DFT results

Calculations on triclinic Hg₃AsPCl₂ (#1) with vdW-DF-C09 (remark: doubtful: it includes the strain energy of another functional's geometry) yield an excess enthalpy over a mechanical mixture of P1̄ Hg₃As₂Cl₂ and P1̄ Hg₃P₂Cl₂ of 5.255 meV/atom.